HSE06 ΔSCF on r²SCAN geometries gives the metal atom (of those within 4 Å) whose 1s level changes most at an O vacancy (charge +2) in a-InZnO (In:Zn = 1:5) (remark: not checked against measurements; a learned potential made the glass; without the cell's charged background, about 0.2 eV higher per unit of positive charge; some sites include a lasting rearrangement of the glass) a Zn 2p binding energy minus its mean value in the defect-free film (averaged over 7 Zn sites) of 0.58 eV, a ΔE_B(Zn 2p) relative to the Zn average in the defect-free film (minimum of 7 Zn sites) of -0.07 eV and a Zn 2p core-level binding energy shift relative to the Zn average in the defect-free film (maximum over 7 sites where the atom is Zn) of 1.02 eV. ωB97M-V//ωB97X-D3(BJ) gives dissociative electron capture by gaseous GaFI₂ to give GaI₂⁻ and atomic fluorine (remark: not checked against measurements) a thermochemical threshold at 0 K of 1.81 eV.